First-principles data

| Compound | Space group | System | Theory | Remark | Result |
|---|---|---|---|---|---|
| the gas-phase reaction Li(OiPr) → LiH + Me2CO | - | - | transition-state theory on CCSD(T)//ωB97M-V | not checked against measurements; the saddle lies below the separated products | log10 of the high-pressure-limit unimolecular rate constant k∞ in s⁻¹ at 200 °C -4.2; log10 of the high-pressure-limit unimolecular rate constant k∞ in s⁻¹ at 300 °C -0.4; log10 of the high-pressure-limit unimolecular rate constant k∞ in s⁻¹ at 400 °C 2.2 |
| interstitial H in amorphous Ga-Zn oxide (Ga:Zn = 5:1) | - | 174-atom sample no. 6, Fermi level at the conduction band minimum, against ½H2 | HSE | a learned potential made the glass; the activation energy is too high, to judge by measurements | sum of the lowest formation energy and the long-range migration barrier, charge +1 1.11 eV |
| a-InGaZnO (In:Ga:Zn = 1:2:1) | - | In atom (bonded to 6 O; to 5 O without the defect; 2.62 Å from the defect) at interstitial H (charge +1; as a hydroxyl; nearest metals Ga at 2.5 Å, Ga at 2.5 Å, In at 2.6 Å, Ga at 2.9 Å and Ga at 3.3 Å) | r²SCAN | not checked against measurements; a learned potential made the glass; without the cell's charged background, about 0.2 eV higher per unit of positive charge; with the core hole its sign may differ | initial-state In 1s core-level shift (CLS) from the mean In binding energy in the defect-free film -0.30 eV; In 1s binding energy shift without final-state effects, relative to the same atom in the absence of the defect -0.27 eV |
| a 5-layer stack of BN in Ab Bc Ab Bc Ca stacking | - | sites lettered from the bottom, anions in capitals | rev-vdW-DF2 with spin-orbit coupling | not checked against measurements | change in average atomic-site electrostatic potential from layer 1 to layer 2 (numbered from the bottom up) 157.0 mV; change in average atomic-site electrostatic potential from layer 2 to layer 3 (numbered from the bottom up) -128.9 mV; change in average atomic-site electrostatic potential from layer 3 to layer 4 (numbered from the bottom up) 134.9 mV; change in average atomic-site electrostatic potential from layer 4 to layer 5 (numbered from the bottom up) 108.1 mV |
| HfO2 (amorphous) | - | reaction Hf-O + CH3OH → Hf-OCH3 + H-O of one molecule with one Hf-O bond, mean over 3 typical bonds | rev-vdW-DF2 on r²SCAN+rVV10 geometries | the same calculation in r2SCAN+rVV10 missed its lab check on reaction energies; a learned potential made the glass; the search is unsure in glasses with a metal; many such bonds gave no path; at some sites the attacked bond doesn't fully break | net reaction energy E_rxn (reference: molecule in vacuum and empty glass matrix, negative values favorable) 3.44 eV |
| Hf-substituted anatase TiO2 (2 Hf on Ti sites per 8 formula units) | - | one quasi-random cell, stress-free, space group C2/m, the ideal anatase cell's axes a ≤ b, single domain at 0 K and fixed strain | DFT-LDA | the same calculation in r2SCAN+rVV10 missed its lab check; functionals give different space groups | ΔD/(ε_0 ΔE) along a between E = ±1 MV/cm 68.4; a-axis polarisation induced by a field of 1 MV/cm 5.97 μC/cm2; stored energy density ∫E dP from 0 to 1 MV/cm along a 2.88 J/cm³ |
| AlMe3 adsorbed on bare WC(0001), ending in W | - | coverage 1.14 per nm², intact | rev-vdW-DF2 | the same calculation in r2SCAN+rVV10 missed its lab check; counts from the monomer, though the vapour can be largely dimers; at best metastable, as a reacted form is lower in r2SCAN+rVV10 | electronic adsorption energy ΔE_ads, exothermic negative -2.14 eV |
| gas-phase reaction Al(EtCp) → Al + EtCp | - | - | ωB97M(2)//PBE0-D3(BJ) | not checked against measurements | reaction enthalpy at 298 K 396.4 kJ mol⁻¹ |
| orthorhombic HfZrO4 | Cmmm, no. 65 | Ti substituting for Zr (Ti_{Zr}) | G0W0 from r²SCAN + r²SCAN relaxation energies | less sure for a partly filled d or f shell; the host's gap may be too narrow; not converged with the cell's size; not checked against measurements | (-1/0) thermodynamic transition level above the valence band edge 3.92 eV |
| a-InGaZnO (In:Ga:Zn = 1:1:4) | - | O atom (bonded to 1 Ga and 3 Zn at 1.87 to 2.01 Å), defect-free, quenched sample 1 | HSE06 on r²SCAN geometries | such values missed their lab check; a learned potential made the glass | C_Q (e²qQ/h) of ¹⁷O 2.51 MHz |
| wurtzite GaN containing 8.33 at.% lanthanum relative to total cations | - | (0001) film at -1% biaxial strain, one quasi-random Ga44La4N48 cell | DFT-LDA | not checked against measurements | a 3.190 Å; lattice parameter c 5.242 Å |
| O-site N dopant in amorphous InGaZnO (In/Ga/Zn = 3/1/1) | - | at an O site originally bonded to Ga at 1.86 Å, Zn at 2.06 Å, In at 2.34 Å, In at 2.48 Å | r²SCAN | a learned potential made the glass; not checked against measurements, and a related check on crystals missed; one site in one model | (-1/+1) thermodynamic transition level above the valence band edge 1.08 eV |
| cyclo[C(CH2CH3)CH2CH2CH2CHCH]* → cyclo[C(CH2CH3)CH2CH2CHCHCH]* + H* on Mo(110) | - | - | harmonic transition-state theory on optB88-vdW//rev-vdW-DF2 | the same calculation in rev-vdW-DF2 missed its lab check on barriers | log10(k_f/s⁻¹) at 200 °C 11.5; log10(k_f/s⁻¹) at 300 °C 11.9; log10(k_f/s⁻¹) at 400 °C 12.2; log10 of the backward rate constant in site⁻¹ s⁻¹ at 300 °C and unit coverages 5.2 |
| a-InGaZnO4 | - | O atom (bonded to 2 Ga and 2 Zn; 3.00 Å from the defect) at an O vacancy holding one H (charge +1; as H on metal; the missing O was bonded to 1 In and 3 Ga; nearest metals Ga at 2.0 Å, Ga at 2.3 Å, Ga at 2.4 Å, In at 2.5 Å and Ga at 3.7 Å) | r²SCAN | such values missed their lab check; a learned potential made the glass | C_Q (e²qQ/h) of ¹⁷O -4.47 MHz; EFG asymmetry parameter η 0.47 |
| wurtzite AlN co-doped with Mg (4.17% of cation sites) and Si (4.17% of cation sites) | - | stress-free, one quasi-random Al44Mg2Si2N48 cell, lowest unconstrained path found for polarization reversal in 48 formula units | HSE06 on r²SCAN+rVV10 geometries | not checked against measurements | ferroelectric switching energy barrier 89.6 meV per formula unit |
| single Ge_Al defect 1.1 Å beneath the Al-terminated Al3Ti(110) surface | - | - | r²SCAN+rVV10 on rescaled rev-vdW-DF2 geometries | the same calculation in rev-vdW-DF2 missed its lab check on pure metals | substitution energy of Ge for Al relative to bulk Ge and bulk Al -0.21 eV; E_segr from a like site at 4.0 Å depth to this site (negative if exothermic) -0.01 eV |
| reaction [Zn(H2O)6]²⁺ + C2O4²⁻ ⇌ [Zn(C2O4)(H2O)4] + 2 H2O in aqueous solution | - | ligand, in any protonation state: oxalate | PBE0-D3(BJ)/SMD//B3LYP-D4 with 12 explicit outer waters | the same calculation in ωB97M-V/SMD missed its lab check; the method's mean absolute error on like measurements is 2.2 log units | log10 K_assoc at T = 25 °C 6.7 |
| B2 MgPd | - | r2SCAN structure | PBEsol + Boltzmann transport with a constant mean free path | not checked against measurements; the lattice has imaginary phonons at 295 K in one or more functionals | orbital MR (B ⊥ I, Bλ = 100 T nm, three-axis average) 1.8 %; orbital MR (B ⊥ I, Bλ = 1000 T nm, three-axis average) 30 %; orbital contribution to the longitudinal magnetoresistance at Bλ = 100 T nm, averaged over x, y and z 0.15 %; orbital contribution to the longitudinal magnetoresistance at Bλ = 1000 T nm, averaged over x, y and z 1.7 % |
| O vacancy with 2 added H atoms near the amorphous Al2O3/amorphous InGaZn4O7 interface | - | 6.4 Å into the amorphous InGaZn4O7 from interface 1 | r²SCAN | one site in one model; a lower structure may be missing; the passivant doesn't stay bonded at the defect; includes a wider rearrangement of the stack; not checked against measurements | total binding energy with respect to 2 isolated H atoms (positive = stable), Fermi level at the a-InGaZn4O7 valence band edge 8.44 eV; total detachment energy of 2 H to free atoms, Fermi level at midgap of amorphous InGaZn4O7 7.12 eV |
| Ru2Al3 | I4/mmm | W on Al's site, the 4e Al site | RPBE + defect scattering theory | not checked against measurements | Δρ_0,avg/c in the dilute limit 28.6 μΩ cm per at.% |
| amorphous SiO2 with 4.1 Si-CH3 groups/nm² | - | C atom (in C4H10Al; bonded to 2 H, C and Al; one of 2 alike) of reacted AlEt3 (split into C4H10Al (on O) and C2H5 (on Si)), coverage 0.69 per nm² | PBEsol ΔSCF on r²SCAN+rVV10 geometries | not checked against measurements; one small patch, and a learned potential made the glass; other products may be lower | C 1s core-level shift vs. C bonded to 2 H, C and Al in gas-phase Al(C2H5)3 -0.29 eV |
| an O vacancy in amorphous In-Ga-Zn oxide (In:Ga:Zn = 4:2:3) | - | mean over samples, Fermi level at the conduction band minimum, against ½O2 | HSE06 (relaxed in HSE06) | a learned potential made the glass; not checked against measurements | sum of the lowest formation energy and the long-range migration barrier, charge +2 3.36 eV |
| bond scission in SiI3* yielding SiI2* + I* on Si-terminated TiSi(210) (axes chosen so that b < c < a) | - | - | r²SCAN+rVV10//rev-vdW-DF2 | not checked against measurements; an adsorbate has partly split; a bond is so stretched that an adsorbate may be little more than its pieces | surface reaction energy ΔE, each adsorbate in its own cell -0.46 eV |
| gas-phase electron-impact dissociative ionization e + SiF2(OH)2 → SiF(OH)2⁺ + F + 2e | - | - | B2GP-PLYP-D3(BJ)//ωB97X-D3(BJ) | not checked against measurements | 0 K thermochemical threshold energy 14.38 eV |